Q: What does PBEsol (partly with r2SCAN force constants) + T-matrix and Boltzmann transport give for a H_i center in GaAs (-1 charge state, 1 × 10²⁰ defects per cm³, excluding phonon scattering by free carriers) (remark: the same calculation in r2SCAN missed its lab check on dopants that give free carriers; the defect's scattering is probably a little low; from a small supercell, whose images affect the defect strongly)?
A: The lattice thermal conductivity κ_L at 300 K for a boundary mean free path of 20 nm is 4.83 W/(m K), the lattice thermal conductivity κ_L at 300 K for a boundary mean free path of 100 nm is 8.60 W/(m K) and the lattice thermal conductivity κ_L at 300 K for a boundary mean free path of 1000 nm is 13.7 W/(m K).

Task: estimate the PBEsol (partly with r2SCAN force constants) + T-matrix and Boltzmann transport result for an In_Ga center in GaSb (charge-neutral) (remark: the same calculation in r2SCAN missed its lab check; the host's gap nearly or wholly closes in this functional).
Answer: lattice contribution to the thermal conductivity at 300 K with 1 × 10¹⁷ defects per cm³ 29.9 W/(m K), lattice thermal conductivity (LTC) with 1 × 10^18 defects/cm^3 at T = 300 K 29.7 W/(m K), κ_L at 300 K with 1 × 10¹⁹ defects/cm³ 28.1 W/(m K), k_ph (300 K, defect conc. 1e20 cm⁻³) 21.2 W/(m K) and κ_ph (T = 300 K, n_def = 1 × 10²¹ cm⁻³) 11.9 W/(m K)

Task: estimate the HSE06 (partly with r2SCAN force constants) + T-matrix and Boltzmann transport result for a Fe_C center in 3C-SiC (defect charge +1, 1 unpaired spin, Fe shifted off its lattice site, akin to an interstitial-vacancy complex, no phonon scattering by electrons or holes) (remark: the same calculation in r2SCAN missed its lab check on dopants that give free carriers; the defect's scattering is probably a little low; leaves out scattering by the defect's spin or reorientation; may not be converged in the phonon mesh; from a small supercell, whose images affect the defect strongly).
Answer: lattice contribution to the thermal conductivity at 300 K with 1 × 10¹⁷ defects per cm³ 536 W/(m K), lattice thermal conductivity (LTC) with 1 × 10^18 defects/cm^3 at T = 300 K 502 W/(m K), κ_L at 300 K with 1 × 10¹⁹ defects/cm³ 368 W/(m K) and k_ph (300 K, defect conc. 1e20 cm⁻³) 178 W/(m K)

Q: What does HSE06 (partly with r2SCAN force constants) + T-matrix and Boltzmann transport give for a Zn_Si center in β-Si3N4 (-2 charge state, 1 × 10²⁰ defects per cm³, excluding phonon scattering by free carriers) (remark: the same calculation in r2SCAN missed its lab check on dopants that give free carriers; the defect's scattering is probably a little low; may not be converged in the phonon mesh; this method makes the pure crystal's conductivity far too high)?
A: The κ_lat perpendicular to c at 300 K is 62.3 W/(m K) and the c-axis lattice thermal conductivity κ_L at 300 K is 108 W/(m K).

Q: What does r2SCAN + T-matrix and Boltzmann transport give for an Al_B center in c-BP (charge-neutral) (remark: this method missed its lab check)?
A: The lattice contribution to the thermal conductivity at 300 K with 1 × 10¹⁷ defects per cm³ is 471 W/(m K), the lattice thermal conductivity (LTC) with 1 × 10^18 defects/cm^3 at T = 300 K is 458 W/(m K), the κ_L at 300 K with 1 × 10¹⁹ defects/cm³ is 386 W/(m K), the k_ph (300 K, defect conc. 1e20 cm⁻³) is 229 W/(m K) and the κ_ph (T = 300 K, n_def = 1 × 10²¹ cm⁻³) is 94.5 W/(m K).

Task: estimate the r2SCAN + T-matrix and Boltzmann transport result for As on O's site in alpha-Ga2O3 (R-3c) (charge -1, no free-carrier scattering, 1e20 defects/cm³, averaged over directions) (remark: this method missed its lab check on dopants that give free carriers; the defect's scattering is probably a little low).
Answer: lattice thermal conductivity κ_L at 300 K for a boundary mean free path of 20 nm 4.84 W/(m K), lattice thermal conductivity κ_L at 300 K for a boundary mean free path of 100 nm 6.71 W/(m K) and lattice thermal conductivity κ_L at 300 K for a boundary mean free path of 1000 nm 9.32 W/(m K)

Q: What does HSE06 (partly with r2SCAN force constants) + T-matrix and Boltzmann transport give for Ta on In's site in bixbyite In2O3 (Ia-3) (C2-symmetric In site, charge +2, no free-carrier scattering, 1e20 defects/cm³) (remark: the same calculation in r2SCAN missed its lab check on dopants that give free carriers)?
A: The phonon thermal conductivity at 300 K with the defect's mass mismatch but unchanged force constants is 12.2 W/(m K).

Q: What does PBEsol (partly with r2SCAN force constants) + T-matrix and Boltzmann transport give for F on O's site in rutile GeO2 (P42/mnm) (charge +1, no free-carrier scattering, averaged over directions) (remark: the same calculation in r2SCAN missed its lab check on dopants that give free carriers; the defect's scattering is probably a little low)?
A: The lattice contribution to the thermal conductivity at 300 K with 1 × 10¹⁷ defects per cm³ is 44.9 W/(m K), the lattice thermal conductivity (LTC) with 1 × 10^18 defects/cm^3 at T = 300 K is 44.9 W/(m K), the κ_L at 300 K with 1 × 10¹⁹ defects/cm³ is 44.5 W/(m K), the k_ph (300 K, defect conc. 1e20 cm⁻³) is 41.0 W/(m K) and the κ_ph (T = 300 K, n_def = 1 × 10²¹ cm⁻³) is 27.1 W/(m K).

Task: estimate the PBEsol (partly with r2SCAN force constants) + T-matrix and Boltzmann transport result for Co on Al's site in zinc-blende AlP (F-43m) (charge -1, 3 unpaired electrons, no free-carrier scattering, 1e20 defects/cm³) (remark: the same calculation in r2SCAN missed its lab check on dopants that give free carriers; leaves out scattering by the defect's spin or reorientation).
Answer: phonon thermal conductivity at 300 K with the defect's mass mismatch but unchanged force constants 60.5 W/(m K)

Q: What does r2SCAN + T-matrix and Boltzmann transport give for a W_Al center in AlN (q = +1, S = 2/2, without phonon–carrier scattering, n_def = 1×10²⁰ cm⁻³) (remark: this method missed its lab check on dopants that give free carriers; the defect's scattering is probably a little low; leaves out scattering by the defect's spin or reorientation)?
A: The κ_lat perpendicular to c at 300 K is 106 W/(m K) and the c-axis lattice thermal conductivity κ_L at 300 K is 111 W/(m K).

Q: What does HSE06 (partly with r2SCAN force constants) + T-matrix and Boltzmann transport give for an Y_Ga center in GaN (neutral defect, directionally averaged) (remark: the same calculation in r2SCAN missed its lab check; from a small supercell, whose images affect the defect strongly)?
A: The lattice contribution to the thermal conductivity at 300 K with 1 × 10¹⁷ defects per cm³ is 238 W/(m K), the lattice thermal conductivity (LTC) with 1 × 10^18 defects/cm^3 at T = 300 K is 234 W/(m K), the κ_L at 300 K with 1 × 10¹⁹ defects/cm³ is 208 W/(m K), the k_ph (300 K, defect conc. 1e20 cm⁻³) is 126 W/(m K) and the κ_ph (T = 300 K, n_def = 1 × 10²¹ cm⁻³) is 45.4 W/(m K).

Q: What does HSE06 (partly with r2SCAN force constants) + T-matrix and Boltzmann transport give for a Li_Sn center in rutile SnO2 (P4_2/mnm, #136) (q = -3, defect density 1×10²⁰ cm⁻³, without phonon-carrier scattering, orientational average) (remark: the same calculation in r2SCAN missed its lab check on dopants that give free carriers)?
A: The phonon thermal conductivity at 300 K with the defect's mass mismatch but unchanged force constants is 40.4 W/(m K).

Task: estimate the HSE06 (partly with r2SCAN force constants) + Boltzmann transport (3- and 4-phonon scattering) result for monoclinic ZrO2 (P2_1/c, #14) (directionally averaged) (remark: not checked against measurements; the host's anharmonic force constants fit less well than usual).
Answer: isotopically pure lattice thermal conductivity at 300 K 11.2 W/(m K)

Q: What does PBEsol (partly with r2SCAN force constants) + T-matrix and Boltzmann transport give for a Nb_C center in diamond (C) (1E20 defects/cm3 of charge +1, Nb relaxes away from the ideal site, phonon scattering by carriers not included) (remark: the same calculation in r2SCAN missed its lab check on dopants that give free carriers; from a small supercell, whose images affect the defect strongly)?
A: The lattice thermal conductivity κ_L at 300 K for a boundary mean free path of 20 nm is 58.7 W/(m K), the lattice thermal conductivity κ_L at 300 K for a boundary mean free path of 100 nm is 140 W/(m K) and the lattice thermal conductivity κ_L at 300 K for a boundary mean free path of 1000 nm is 237 W/(m K).

Task: estimate the HSE06 (partly with r2SCAN force constants) + T-matrix and Boltzmann transport result for a Sr_Al center in sapphire (Al2O3) (defect charge -1, Sr in a relaxed off-site position, scattering by free carriers excluded, 1e20 defects per cm³, mean over crystal directions) (remark: the same calculation in r2SCAN missed its lab check on dopants that give free carriers; the defect's scattering is probably a little low).
Answer: lattice thermal conductivity κ_L at 300 K for a boundary mean free path of 20 nm 10.2 W/(m K), lattice thermal conductivity κ_L at 300 K for a boundary mean free path of 100 nm 15.4 W/(m K) and lattice thermal conductivity κ_L at 300 K for a boundary mean free path of 1000 nm 22.0 W/(m K)

Q: What does r2SCAN + T-matrix and Boltzmann transport give for an O_As center in cubic BAs (charge state -1, 2 unpaired electrons, off-center O, free-carrier scattering neglected) (remark: this method missed its lab check on dopants that give free carriers; leaves out scattering by the defect's spin or reorientation)?
A: The lattice contribution to the thermal conductivity at 300 K with 1 × 10¹⁷ defects per cm³ is 1410 W/(m K), the lattice thermal conductivity (LTC) with 1 × 10^18 defects/cm^3 at T = 300 K is 1120 W/(m K), the κ_L at 300 K with 1 × 10¹⁹ defects/cm³ is 428 W/(m K), the k_ph (300 K, defect conc. 1e20 cm⁻³) is 113 W/(m K) and the κ_ph (T = 300 K, n_def = 1 × 10²¹ cm⁻³) is 37.9 W/(m K).

Task: estimate the PBEsol (partly with r2SCAN force constants) + T-matrix and Boltzmann transport result for a vacancy on O's site in ZnInGaO4 (R3m) (ordered model, (1 Ga + 3 Zn)-coordinated O site, neutral, averaged over directions) (remark: the same calculation in r2SCAN missed its lab check; the real, disordered material conducts heat much less well; a lower structure may have been missed; this charge state may not be the stable one).
Answer: lattice contribution to the thermal conductivity at 300 K with 1 × 10¹⁷ defects per cm³ 23.2 W/(m K), lattice thermal conductivity (LTC) with 1 × 10^18 defects/cm^3 at T = 300 K 23.1 W/(m K), κ_L at 300 K with 1 × 10¹⁹ defects/cm³ 22.0 W/(m K), k_ph (300 K, defect conc. 1e20 cm⁻³) 17.0 W/(m K) and κ_ph (T = 300 K, n_def = 1 × 10²¹ cm⁻³) 9.58 W/(m K)

Q: What does PBEsol (partly with r2SCAN force constants) + T-matrix and Boltzmann transport give for F on O's site in monoclinic HfO2 (P21/c) (threefold O site, charge +1, no free-carrier scattering, 1e20 defects/cm³, averaged over directions) (remark: the same calculation in r2SCAN missed its lab check on dopants that give free carriers; the defect's scattering is probably a little low; the host's anharmonic force constants fit less well than usual)?
A: The lattice thermal conductivity κ_L at 300 K for a boundary mean free path of 20 nm is 5.16 W/(m K), the lattice thermal conductivity κ_L at 300 K for a boundary mean free path of 100 nm is 8.12 W/(m K) and the lattice thermal conductivity κ_L at 300 K for a boundary mean free path of 1000 nm is 11.3 W/(m K).

Task: estimate the PBEsol (partly with r2SCAN force constants) + T-matrix and Boltzmann transport result for a Fe_Mg center in MgO (q = +1, S = 5/2, without phonon–carrier scattering, n_def = 1×10²⁰ cm⁻³) (remark: the same calculation in r2SCAN missed its lab check on dopants that give free carriers; the defect's scattering is probably a little low; leaves out scattering by the defect's spin or reorientation).
Answer: LTC at 300 K with the defect modelled solely by changes in interatomic force constants 50.6 W/(m K)

Task: estimate the PBEsol (partly with r2SCAN force constants) + T-matrix and Boltzmann transport result for In on Be's site in wurtzite BeO (P63mc) (charge -1, no free-carrier scattering, 1e20 defects/cm³, averaged over directions) (remark: the same calculation in r2SCAN missed its lab check on dopants that give free carriers; the defect's scattering is probably a little low; from a small supercell, whose images affect the defect strongly).
Answer: lattice thermal conductivity κ_L at 300 K for a boundary mean free path of 20 nm 36.7 W/(m K), lattice thermal conductivity κ_L at 300 K for a boundary mean free path of 100 nm 66.1 W/(m K) and lattice thermal conductivity κ_L at 300 K for a boundary mean free path of 1000 nm 89.2 W/(m K)

Task: estimate the r2SCAN + T-matrix and Boltzmann transport result for a Si_Ga center in GaP (+1 charge state, 1 × 10²⁰ defects per cm³, excluding phonon scattering by free carriers) (remark: this method missed its lab check on dopants that give free carriers; the defect's scattering is probably a little low).
Answer: LTC at 300 K with the defect modelled solely by changes in interatomic force constants 90.0 W/(m K)

Task: estimate the PBEsol (partly with r2SCAN force constants) + T-matrix and Boltzmann transport result for a Ge_Al center in AlAs (+1 charge state, 1 × 10²⁰ defects per cm³, excluding phonon scattering by free carriers) (remark: the same calculation in r2SCAN missed its lab check on dopants that give free carriers; the defect's scattering is probably a little low).
Answer: LTC at 300 K with the defect modelled solely by changes in interatomic force constants 60.4 W/(m K)

Task: estimate the PBEsol (partly with r2SCAN force constants) + T-matrix and Boltzmann transport result for interstitial C in diamond-cubic Ge (Fd-3m) (charge +1, 1 unpaired electron, no free-carrier scattering, 1e20 defects/cm³) (remark: the same calculation in r2SCAN missed its lab check on dopants that give free carriers; leaves out scattering by the defect's spin or reorientation; rough, as its electronic state depends on the k-points; the host's gap nearly or wholly closes in this functional; the force constants are rough; sensitive to a small gap between the defect's levels).
Answer: lattice thermal conductivity κ_L at 300 K for a boundary mean free path of 20 nm 5.62 W/(m K), lattice thermal conductivity κ_L at 300 K for a boundary mean free path of 100 nm 9.88 W/(m K) and lattice thermal conductivity κ_L at 300 K for a boundary mean free path of 1000 nm 15.3 W/(m K)

Task: estimate the r2SCAN + T-matrix and Boltzmann transport result for an As_i center in zinc-blende BN (+3 charge state, excluding phonon scattering by free carriers) (remark: this method missed its lab check on dopants that give free carriers; the defect's scattering is probably a little low; rough, as it's largely extrapolated to long waves).
Answer: κ_ph (T = 300 K, n_def = 1 × 10²¹ cm⁻³) 65.2 W/(m K)